1. CuCdVO4 in Cmcm: the study of doping limits (r2SCAN, against HSE06's band edges) n-type pinning energy below the CBM 1.40 eV, lowest Fermi level attainable by p-type doping, referenced to the VBM -0.15 eV
2. Fe3Ni4 in I4/mmm, (105) surface: DFT (r2SCAN) E_vac − E_F 4.5 eV